Compound; Space group; Functional; ΔE_mix vs. Immm Al3PAs2 and Immm Ga3PAs2 [meV atom⁻¹]
monoclinic Al5GaP2As4; C2, #5; GFN1-xTB (tight binding); -18.39